Crystal  Space group  System  Theory  Density of states within about 0.4 eV of the Fermi level [states/eV per atom]
rhombohedral Pt₃Ag₃Te₈  R3̄m  neutral silver on the tellurium site (next to 1 Ag and 3 Pt), supercell size: 28 atoms  TASK  0.489